Calculated properties

Task: estimate the LDA result for NaCl-type Ga<sub>0.75</sub>Sc<sub>0.25</sub>N with La substituting 8.33% of the cations (cell and ions relaxed to zero stress, single Ga<sub>32</sub>Sc<sub>12</sub>La<sub>4</sub>N<sub>48</sub> SQS cell) (remark: not checked against measurements).
Answer: unit-cell parameter a 4.421 Å

Task: estimate the r2SCAN+rVV10 result for the reaction Al(CH3)3(g) → Al(CH3)2* + CH3* (dissociative adsorption) at two neighbouring top atoms (bare Si and bare Si) on otherwise H-covered 4H-SiC(0001) (0.98 nm² cell) (remark: its electronic state is in doubt).
Answer: change in the pre-reaction adsorption energy on including ZPE 0.00 eV and change in the product's energy relative to the separated reactants on including ZPE 0.07 eV

Task: estimate the r2SCAN-D4/SMD//B3LYP-D4 result for aqueous Ge-Si oxidation by CH3CO3H (SiGe cluster model: Ge(GeH<sub>3</sub>)<sub>2</sub>(OH)-SiH<sub>3</sub>) (explicit solvation by 3 extra waters, 1 molar etchant, oxidation in more than one elementary step) (remark: this method missed its lab check; the vibrations don't confirm a saddle).
Answer: G(TS1) − G(separated reactants) for Si–O formation at 25 °C 68.7 kJ mol⁻¹

Task: estimate the r2SCAN+rVV10 result for Mn-substituted polar orthorhombic Hf<sub>0.5</sub>Zr<sub>0.5</sub>O<sub>2</sub> with Mn on 9.38% of cation sites and 4.69% of the O sites vacant to compensate it (cell and ions relaxed to zero stress, single Zr<sub>15</sub>Hf<sub>14</sub>Mn<sub>3</sub>O<sub>61</sub> SQS cell).
Answer: mean static dielectric constant at fixed strain 24.5, clamped static relative permittivity along a (long axis) 20.6, clamped static relative permittivity along b 24.7 and static dielectric constant along the polar c axis at fixed strain 28.3

Task: estimate the ωB97M-V//ωB97X-D3(BJ) result for gaseous SnO (name: tin monoxide).
Answer: contribution of tin 5p atomic orbitals to the molecular orbital holding the excess electron in the relaxed anion 80 %, contribution of oxygen 2p atomic orbitals to the molecular orbital holding the excess electron in the relaxed anion 14 %, residual weight of the relaxed anion's extra-electron orbital after projecting out the occupied free-atom shells 5 % and RMS radius of the excess-electron orbital in the relaxed anion 2.4 Å

Q: What does HSE06 give for V_O defect in a stack of a-Al<sub>2</sub>O<sub>3</sub> sandwiched between Ru(0001) electrodes (in a-Al<sub>2</sub>O<sub>3</sub>, 3.5 Å from the outermost atomic plane of the electrode at interface 1, coordinated by 3 Al, 10.5×10¹³ cm⁻²) (remark: one site in one model; includes a wider rearrangement of the stack; run without spin; only its sign was checked against measurements)?
A: The change in n-type Schottky barrier height, ΔSBH_n (positive with rising EWF) is -0.17 eV.

Q: What does r2SCAN give for a substitutional Ge impurity next to an interstitial F atom (Ge<sub>Si</sub>–F<sub>i</sub>) in elemental silicon-I (charge -1, C3v symmetry, atom: the defect's F, with 1 Si as neighbours) (remark: may depend on the cell's size and k-points)?
A: The maximum eigenvalue of the atom's 3×3 on-site Hessian block (all other atoms frozen) is 5.68 eV/Å², the middle eigenvalue of the on-site force-constant matrix with all other atoms held fixed is 4.02 eV/Å² and the minimum principal value of the onsite force-constant tensor Φ<sub>ii</sub> (all other atoms clamped) is 3.97 eV/Å².

Q: What does RPA@PBEsol//r2SCAN+rVV10 give for EtSH adsorbed on hydroxylated anatase TiO2(001), with 4.7 terminal OH per nm² (molecularly adsorbed at 0.78 per nm²) (remark: not checked against measurements; the real surface's reconstruction is left out)?
A: The E<sub>slab</sub>+ads − E<sub>slab</sub> − E<sub>ads</sub>,free is -0.54 eV.

Q: What does transition-state theory on r2SCAN+rVV10 give for the reaction [C5H7O2]* + Ru(EtCp)2 → EtCp* + [C5H7O2]Ru(EtCp)* (Ru(EtCp)2 = bis(ethylcyclopentadienyl)ruthenium) at a full inhibitor layer of acetylacetone (enol) (bound by Hacac + OH* → C5H7O2* + H2O; 3.1 per nm²), less one molecule per cell, on amorphous Ta<sub>2</sub>O<sub>5</sub> film surface with an areal OH density of 4.7/nm² (1.27 nm² periodic slab, gas held at 10 Pa) (remark: not checked against measurements; a lower path may exist; from a constrained structure, not a true saddle; one patch of a glass that a learned potential made; the constraint may raise the top; the slab has a lower form; with estimated vibrations)?
A: The log10 of the first-order pre-exponential factor for reaction of the adsorbed species in s⁻¹ at 250 °C is 12.0 and the log10 of the rate constant from the adsorbed state in s⁻¹ at 250 °C is -30.0.

Q: What does ωB97M-V/SMD//B3LYP-D4 give for Si-O bond breaking by H<sub>2</sub>PO<sub>4</sub>⁻(aq) in SiO<sub>2</sub> modeled as a Si(OSiH<sub>3</sub>)F<sub>2</sub>-OSiH<sub>3</sub> cluster (associative alternative to the lowest reaction path identified, at 1 M etchant with 3 more explicit waters) (remark: this method missed its lab check)?
A: The Gibbs energy of activation at 25 °C taken as the largest increase from the reactants or any preceding minimum is 42.9 kJ mol⁻¹.

Task: estimate the r2SCAN+rVV10 result for HfO<sub>2</sub>:Ce (Pca2₁, Ce on 6.25% of cation sites) ((111) epitaxial film, 0% biaxial strain, alloy modeled by one Hf<sub>30</sub>Ce<sub>2</sub>O<sub>64</sub> SQS) (remark: not checked against measurements).
Answer: unit-cell parameter a 5.248 Å, cell parameter b 5.051 Å and c 5.077 Å

Q: What does HISS give for F on O's site next to a vacancy of O in monoclinic HfO2 (P21/c) (on the O site with 4 Hf neighbours at a mean 2.20 Å and the O site with 3 Hf neighbours at a mean 2.08 Å, net spin 1 μB at charge +2 and 0 μB at charge +1, in a metastable form at charge +2) (remark: the pair isn't bound at some charges; the host also self-traps holes; such barriers missed their lab check, and real ones can be far lower)?
A: The classical activation energy for hole capture at charge +1, from the CC diagram is 2.30 eV and the Marcus barrier for valence-band hole capture by the +1 charge state is 2.09 eV.

Task: estimate the r2SCAN result for an O vacancy with added F near the interface of amorphous SiO2 on amorphous InGaZnO4 (model 2) (2.3 Å into the amorphous InGaZnO4 from interface 1) (remark: one site in one model; the defect moves or rebonds away from this site; an unsure charge correction; a lower structure may be missing; not checked against measurements).
Answer: passivation reaction energy referenced to F<sub>2</sub> molecules, with the Fermi level at mid-gap of amorphous InGaZnO<sub>4</sub> (negative = exothermic) -2.53 eV and passivation energy relative to HF less 1/2 H<sub>2</sub>, E<sub>F</sub> at midgap of amorphous InGaZnO<sub>4</sub> (negative if exothermic) 0.29 eV

Task: estimate the harmonic transition-state theory on rev-vdW-DF2 result for the reaction (Cp)* → cyclo[CCHCHCHCH]* + H* on Ru/Si-terminated CsCl-type RuSi(110) (remark: this method missed its lab check on barriers; the barrier may be too low, as DFT didn't follow the whole path).
Answer: lg(k<sub>fwd</sub>/s⁻¹) at 200 °C 3.2, lg(k<sub>fwd</sub>/s⁻¹) at 300 °C 5.1, lg(k<sub>fwd</sub>/s⁻¹) at 400 °C 6.5 and log10 k<sub>b</sub> (s⁻¹ per site, unit coverages) at 300 °C 6.4

Q: What does rev-vdW-DF2 give for CHCHCHCHCHO(ads) → CHCHCHCHCO(ads) + H(ads) on the Rh(111) surface (remark: this method missed its lab check)?
A: The activation energy from the adsorbed reactant is 0.36 eV.

Q: What does HSE06 on r2SCAN+rVV10 geometries give for Hf<sub>0.25</sub>Zr<sub>0.75</sub>O<sub>2</sub> in the polar orthorhombic phase (space group Pca2_1, No. 29) with uncompensated V_O on 1.56% of O sites (zero stress, single Zr<sub>24</sub>Hf<sub>8</sub>O<sub>63</sub> SQS, homogeneous polarization switching via Pbcm, O ions crossing the cation planes) (remark: not checked against measurements)?
A: The energy barrier to polarisation reversal, ΔE<sub>b</sub> is 164.5 meV per formula unit.

Task: estimate the r2SCAN+rVV10 result for a free-standing (111) film of 3 cation layers cut from polar orthorhombic (Pca21) ZrO2 (polar axis c, with 1 × (F⁻ added on the positive face and O replaced by F on the negative face) per 46 Å² cell) (remark: not checked against measurements).
Answer: mean bond length of F bound to 1 cation (at the polarization's positive face) 1.97 Å, mean Bader charge of F bound to 1 cation (at the polarization's positive face) -0.75 e, average bond length d<sub>avg</sub> of O coordinated to 2 metal atoms at the surface with positive polarization charge 2.00 Å, mean Bader charge of 2-coordinate oxygen at the positively polarised face -1.25 e, average bond length d<sub>avg</sub> of O coordinated to 3 metal atoms at the surface with positive polarization charge 2.17 Å and mean Bader charge of 3-coordinate oxygen at the positively polarised face -1.33 e

Task: estimate the r2SCAN+rVV10 result for a top Hf atom (originally bonded to 6 F) carrying 3 acac (the surface has 3 F fewer) on amorphous HfF4 (1.39 nm² cell) (remark: a state may be metastable; crowded by its periodic images; includes a rearrangement of the surface; one site of one small amorphous model).
Answer: atoms-in-molecules (AIM) Bader charge of Hf 2.85 e, Q<sub>Bader</sub>(ligands, total) -1.80 e, outward displacement Δz of the hafnium atom 0.59 Å, smallest bond length linking the hafnium atom to the surface 2.13 Å and CN of Hf to the surface (remaining bonds, excluding ligands) 3

Task: estimate the r2SCAN+rVV10 result for Zn_5/AlN(10-10) (clean surface) (most stable configuration found, no reaction with the surface) (remark: this method missed its lab check).
Answer: E<sub>b</sub> = [n E<sub>adatom</sub>/slab − E<sub>cluster</sub>/slab − (n − 1) E<sub>slab</sub>]/n 0.25 eV, detachment energy of one atom to an isolated adatom 0.89 eV, formation energy per metal atom (reference: bulk metal) 0.36 eV, per-atom atomisation energy of the adsorbed cluster into gas-phase atoms, leaving the clean slab 1.33 eV and E<sub>frag</sub> (3 + 2 atoms, fragments adsorbed) 1.16 eV

Q: What does LDA give for wurtzite Zn<sub>0.67</sub>Mg<sub>0.33</sub>O doped with Li on 4.17% of cation sites and charge-compensated by vacancies on 2.08% of the O sites (cell and ions relaxed to zero stress, single Zn<sub>30</sub>Mg<sub>16</sub>Li<sub>2</sub>O<sub>47</sub> SQS cell) (remark: not checked against measurements)?
A: The kt² is 13.8 %.

Q: What does PBEsol (partly with r2SCAN force constants) + T-matrix and Boltzmann transport give for a Si substitutional on Ga (Si<sub>Ga</sub>) in cubic gallium monophosphide (1×10²⁰ cm⁻³ of defects in the +1 charge state, neglecting phonon-carrier scattering) (remark: the same calculation in r2SCAN missed its lab check on dopants that give free carriers; the defect's scattering is probably a little low)?
A: The LTC at room temperature with a 20 nm boundary MFP is 6.89 W m⁻¹ K⁻¹, the LTC at room temperature with a 100 nm boundary MFP is 16.5 W m⁻¹ K⁻¹ and the LTC at room temperature with a 1000 nm boundary MFP is 38.7 W m⁻¹ K⁻¹.

Q: What does CCSD(T)//ωB97X-D3(BJ) give for gaseous TiCl2(NMe2) (name: dichloro(dimethylamido)titanium) (remark: not checked against measurements; a large triples correction)?
A: The ionization energy without geometry relaxation is 7.58 eV.

Q: What does PBEsol give for La/Nb co-substituted Hf<sub>0.5</sub>Zr<sub>0.5</sub>O<sub>2</sub> (monoclinic, P21/c) with cation fractions of 12.5% and 12.5%, respectively (cell and ions relaxed to zero stress, single Hf<sub>12</sub>Zr<sub>12</sub>La<sub>4</sub>Nb<sub>4</sub>O<sub>64</sub> SQS cell) (remark: not checked against measurements)?
A: The shortest pseudocubic lattice parameter is 5.166 Å, the pseudocubic lattice parameter b<sub>pc</sub>, with a<sub>pc</sub> ≤ b<sub>pc</sub> ≤ c<sub>pc</sub> is 5.262 Å and the max(a<sub>pc</sub>, b<sub>pc</sub>, c<sub>pc</sub>) is 5.321 Å.

Task: estimate the RPA@PBEsol on r2SCAN+rVV10 geometries result for monolayer MoSSe (Se-Mo-S from bottom to top) on monolayer WSe<sub>2</sub> with AbA CbC stacking (stacking listed bottom to top, anions in uppercase, layers strained to a common in-plane lattice constant) (remark: not checked against measurements; sensitive to the layer spacing, which this method didn't relax).
Answer: total energy minus that of the AbA BaB stacking sequence 24.56 meV per unit cell

Task: estimate the RPBE//r2SCAN+rVV10 result for the reaction MoF6 → MoF4* + F* + F* (in which further bonds part too) on clean W(110) (1.13 nm² periodic slab model) (remark: r2SCAN+rVV10 missed its lab check on barriers; a higher saddle may lie on the way; a structure isn't fully relaxed; its electronic state is in doubt; other bonds change too; the saddle may be that of another motion).
Answer: ΔE‡ (from the adsorbed state) 0.10 eV and E<sub>TS</sub> relative to the separated reactants -1.26 eV

Task: estimate the r2SCAN+rVV10 result for the reaction O-[C3H9Si]* + MoCp2H2 → O-MoH(C5H5)2* + [C3H9Si]H (MoCp2H2 = bis(cyclopentadienyl)dihydridomolybdenum) at a full inhibitor layer of (dimethylamino)trimethylsilane (bound by SiMe3(NMe2) + H* → SiC3H9* + C2H7N; 2.7 per nm²), less one molecule per cell, on amorphous Al<sub>2</sub>O<sub>3</sub> film surface with an areal OH density of 7.2/nm² (1.11 nm² periodic slab model) (remark: not checked against measurements; from a constrained structure, not a true saddle; one patch of a glass that a learned potential made; the slab has a lower form).
Answer: E<sub>TS</sub> relative to the separated reactants 2.54 eV and ΔE‡ (from the adsorbed state) 3.43 eV

Q: What does optB88-vdW//r2SCAN+rVV10 give for (2,4-dimethylpentadienyl)(ethylcyclopentadienyl)ruthenium adsorbed on a full inhibitor layer of acetic acid (bound by AcOH → C2H3O2* + ½ H2; 7.6 per nm²), less one molecule per cell, on bare Ru(0001) (1.57 nm² cell) (remark: not checked against measurements)?
A: The adsorption energy of the intact molecule, negative when bound is -0.72 eV.

Q: What does HSE06 (relaxed in HSE06) give for an interstitial O2 molecule in amorphous In-Ga oxide (In:Ga = 2:1) (at a site beside a void where it rests at charge 0 as a triplet O2 molecule, with O bonded to In at 2.62 Å, and O bonded to no metal, Fermi level at the conduction band minimum, against O2 gas) (remark: a learned potential made the glass; not checked against measurements, and a related check on crystals missed; without dispersion; one site in one model)?
A: The defect formation energy E^f[X^q] for q = 0 is 1.44 eV, the defect formation energy E^f[X^q] for q = -1 is 0.89 eV and the defect formation energy E^f[X^q] for q = -2 is 0.65 eV.

Q: What does r2SCAN ΔSCF give for an O atom (bonded to 1 Si at 1.62 Å and 1 Ti at 1.84 Å with an angle of 133°; 2.0 Å into the amorphous SiO2 from the electrode's outer plane) in a stack of HfO<sub>2</sub>/SiO<sub>2</sub> (both amorphous) between (001)-oriented TiN electrodes with O added at an areal density of 1.7 nm⁻² (remark: atoms' shifts narrowly missed their lab check; one small model of the interface; the shift's zero is unsure by a few tenths of an eV; includes this model's interface dipole)?
A: The ΔBE(O 1s) vs. the mean in amorphous HfO<sub>2</sub> at 3–5.5 Å from the metal is -1.06 eV.

Q: What does HSE06 give for a Ga vacancy defect (v<sub>Ga</sub>) in wurtzite gallium mononitride (charge -2, spin 1/2, about Cs symmetry, nucleus: Ga with 4 N at 1.92 to 1.96 Å, 1.92 Å from the atom with the most spin, mean of 2 alike) (remark: the isotropic part lacks core polarization)?
A: The smallest-magnitude principal value of the ⁶⁹Ga hyperfine tensor is -100 MHz, the intermediate-magnitude principal value of the ⁶⁹Ga hyperfine tensor is -103 MHz and the ⁶⁹Ga principal hyperfine coupling constant (largest in magnitude) is -104 MHz.

Q: What does r2SCAN give for the F-O complex (off-center substitutional F at the Al site, interstitial O) in Al (aluminium) (Fm-3m) (108-site supercell, F–O distance 2.33 Å, 2 shared host neighbors, F coordinated by 3 Al and O by 4 Al)?
A: The minimum O-Al distance is 1.86 Å.

Q: What does ωB97M-V/C-PCM//B3LYP-D4 give for the aqueous cleavage of the Si-H bond of SiH(SiH3)2-H (a cluster model of silicon) by HO2⁻ (keeping its O-O bond) (1 M etchant, 3 more waters treated explicitly, associative channel) (remark: this method missed its lab check)?
A: The ΔG(separated reactants → reactant complex) at 25 °C is 21.2 kJ mol⁻¹, the G(TS1) − G(separated reactants) for Si–O formation at 25 °C is 24.9 kJ mol⁻¹, the free energy ΔG of the reaction intermediate referenced to infinitely separated reactants (adduct, 25 °C) is 14.7 kJ mol⁻¹, the relative Gibbs energy of TS2 (Si-H cleavage and H transfer, 25 °C, separated reactants = 0) is 69.0 kJ mol⁻¹ and the G<sub>rel</sub> of the product complex (25 °C, reference: infinitely separated reactants) is -41.5 kJ mol⁻¹.